According to DFT-PBEsol, Sn3Pb3O8 (Pm) has a strong-absorption onset (α = 10 μm⁻¹) of 1.549 eV, a R at 589 nm of 22.32 %, a n at 589 nm of 2.589, an imaginary part of the refractive index at 589 nm of 0.672, a n at 193 nm of 1.838 and an imaginary part of the refractive index at 193 nm of 1.868.
At the DFT-PBEsol level, ordered Cu2HfSe2.5S0.5 (Pm, No. 6) shows a strong-absorption onset (α = 10 μm⁻¹) of 1.563 eV, a R at 589 nm of 40.89 %, a n at 589 nm of 3.894, an imaginary part of the refractive index at 589 nm of 1.549, a n at 193 nm of 1.948 and an imaginary part of the refractive index at 193 nm of 1.760.
According to DFT-PBEsol, TaVO5 (tantalum vanadium oxide) (P4/n, No. 85) has a strong-absorption onset (α = 10 μm⁻¹) of 3.037 eV, a R at 589 nm of 21.88 %, a n at 589 nm of 2.757, an imaginary part of the refractive index at 589 nm of 0.030, a n at 193 nm of 1.750 and an imaginary part of the refractive index at 193 nm of 1.510.
According to DFT-PBEsol, ordered ZnS0.25Te0.5Se0.25 (Pm, No. 6) has a strong-absorption onset (α = 10 μm⁻¹) of 2.643 eV, a R at 589 nm of 27.93 %, a n at 589 nm of 3.228, an imaginary part of the refractive index at 589 nm of 0.198, a n at 193 nm of 1.669 and an imaginary part of the refractive index at 193 nm of 2.270.
At the HSE12 level, Br1 In1 O4 Sb2 (P4/mmm, No. 123) shows a strong-absorption onset (α = 10 μm⁻¹) of 3.850 eV, a R at 589 nm of 17.46 %, a n at 589 nm of 2.435, an imaginary part of the refractive index at 589 nm of 0.000, a n at 193 nm of 3.011 and an imaginary part of the refractive index at 193 nm of 1.886.
According to r²SCAN+rVV10, Sn2O3 (R-3) has a strong-absorption onset (α = 10 μm⁻¹) of 3.194 eV, a R at 589 nm of 15.31 %, a n at 589 nm of 2.286, an imaginary part of the refractive index at 589 nm of 0.000, a n at 193 nm of 1.705 and an imaginary part of the refractive index at 193 nm of 0.735.
At the hybrid DFT (HSE06) level, ordered RbAlSe1.5S0.5 (P1, No. 1) shows a strong-absorption onset (α = 10 μm⁻¹) of 4.928 eV, a R at 589 nm of 10.90 %, a n at 589 nm of 1.986, an imaginary part of the refractive index at 589 nm of 0.000, a n at 193 nm of 2.609 and an imaginary part of the refractive index at 193 nm of 1.113.
According to hybrid DFT (HSE06), Ag2 Hg1 Se2 Si1 Te2 (Aem2, No. 39) has a strong-absorption onset (α = 10 μm⁻¹) of 2.175 eV, a R at 589 nm of 31.22 %, a n at 589 nm of 3.488, an imaginary part of the refractive index at 589 nm of 0.380, a n at 193 nm of 1.978 and an imaginary part of the refractive index at 193 nm of 1.901.
According to B3LYP, ordered Bi2Se0.5Te2.5 (P2/m, No. 10) has a strong-absorption onset (α = 10 μm⁻¹) of 1.820 eV, a R at 589 nm of 56.04 %, a n at 589 nm of 6.642, a n at 193 nm of 0.634 and an imaginary part of the refractive index at 193 nm of 1.406.
At the HLE16 level, ordered Al1.5Ga2.5C3 (Pm, No. 6) shows a strong-absorption onset (α = 10 μm⁻¹) of 2.890 eV, a R at 589 nm of 28.74 %, a n at 589 nm of 3.309, an imaginary part of the refractive index at 589 nm of 0.070, a n at 193 nm of 2.474 and an imaginary part of the refractive index at 193 nm of 1.905.
At the rev-vdW-DF2 level, boron monoselenide (R-3m, No. 166) shows a strong-absorption onset (α = 10 μm⁻¹) of 3.250 eV, a R at 589 nm of 26.15 %, a n at 589 nm of 3.093, an imaginary part of the refractive index at 589 nm of 0.000, a n at 193 nm of 2.379 and an imaginary part of the refractive index at 193 nm of 2.836.
According to r²SCAN+D3(BJ), Bi2 O1 S2 (P4/nmm, No. 129) has a strong-absorption onset (α = 10 μm⁻¹) of 1.645 eV, a R at 589 nm of 44.39 %, a n at 589 nm of 4.296, an imaginary part of the refractive index at 589 nm of 1.688, a n at 193 nm of 1.241 and an imaginary part of the refractive index at 193 nm of 2.196.